{"compound": "Ba2ScTaS6(11-20) surface", "space_group": "R-3, No. 148", "system": "slab thickness = 10.6 Å", "method": "WC", "electron affinity [eV]": 4.93}
{"compound": "ScFeCl6", "space_group": "R3, No. 146", "system": "ultrathin sheet, 1 layer thick", "method": "GGA-PBEsol", "electron affinity [eV]": 6.62}